Calculated properties

[r2SCAN+U] Li3V2O2(PO4)2 (P-1, triclinic): net magnetization = 0.2 μB/atom
[r2SCAN+rVV10 shifted to the HSE06 gap] PaHS2 (R3m, rhombohedral): long-wavelength refractive index = 2.81, high-frequency dielectric constant ε_∞ = 7.90, refractive index n (λ = 589 nm) = 3.15, Δn(λ → ∞) = 0.352, birefringence Δn at 589 nm = 0.488, direct absorption onset at α = 1 μm⁻¹ = 2.68 eV
[DFT-r2SCAN] C8H9NO2S (P-1, triclinic): r2SCAN band gap without spin-orbit coupling = 3.40 eV
[DFT-r2SCAN] Mg6Pd2Bi (Immm, orthorhombic): lightness (L*) = 87, a* value = -2, CIELAB yellow-blue coordinate b* = 5, metric chroma C*_ab = 6
[r2SCAN+U] MgFe4(PO4)4 (P-1): dE_g/dP = 22.0 meV/GPa, calculated ∂E_g/∂(ln V) = -0.75 eV, calculated dE_g^dir/d ln V = -0.70 eV, volume dependence of the magnetic moment, ∂ln m/∂ln V = 0.01, bulk modulus of elasticity = 33.9 GPa
[r2SCAN+U] KPuSnCl6 (P42nm, tetragonal): energy above hull (E_hull) = 53 meV per atom, ρ = 3.42 g/cm3
[DFT-r2SCAN] La12Cu6O25 (C2, monoclinic): Pugh's ductility index (B/G) = 2.21, longitudinal wave velocity = 5.73 km/s, shear wave velocity = 3.04 km/s, Debye sound velocity v_D = 3.40 km/s, Debye temperature T_D = 427 K, κ_L,min = 1.2 W m⁻¹ K⁻¹
[r2SCAN+U] bismuth nickel manganese oxide (Bi2NiMnO6) (R3, rhombohedral): atomic volume = 12 Å³/atom
[r2SCAN+rVV10] Cs2NiTe2 (Immm): atomic volume = 36 Å³/atom
[DFT-r2SCAN] CsLi7(P2O7)2 (P-1, triclinic): Pugh's ductility index (B/G) = 1.66, longitudinal wave velocity = 6.02 km/s, shear wave velocity = 3.48 km/s, Debye sound velocity v_D = 3.86 km/s, Debye temperature T_D = 502 K, κ_L,min = 1.4 W m⁻¹ K⁻¹
[DFT-r2SCAN] Pd2Cu3Ag (P4/mmm, tetragonal): Bader volume averaged over Pd sites = 15.8 Å3, Bader volume averaged over Cu sites = 11.3 Å3, Bader volume averaged over Ag sites = 16.0 Å3
[r2SCAN+rVV10] RbAgSe4 (P212121, orthorhombic): CBM effective mass = 0.85 m0